Computed values

Measurements on MgH2 (P42/mnm) find a density of 1.4 g/cm³ and a cohesive energy of 2.27 eV per atom. gamma-MgH2 in Pbcn was studied in r²SCAN, where its density equals 1.47 g/cc, its decomposition energy (negative if stable) equals -263 meV per atom and its cohesive energy of the solid equals 2.39 eV/atom.
Within r²SCAN, SrNdAlO4 in I4mm is found to have a density of 6.20 g/cc and a decomposition energy (negative if stable) of 0 meV per atom.
CaCdZn₂S₄ in I4̄2m, No. 121 was studied in r²SCAN, where its density equals 3.64 g/cc, its decomposition energy (negative if stable) equals 132 meV per atom and its cohesive energy of the solid equals 3.40 eV/atom.
Hg₃(AsO₄)₂ in P2₁/c, No. 14 was studied in r²SCAN, where its density equals 7.58 g/cc, its decomposition energy (negative if stable) equals -32 meV per atom and its cohesive energy of the solid equals 3.24 eV/atom.